Computed values

LiZn2InO4 (space group I-42m) / r²SCAN+D3(BJ) (remark: without LO-TO splitting) / highest zone-center phonon 593 cm⁻¹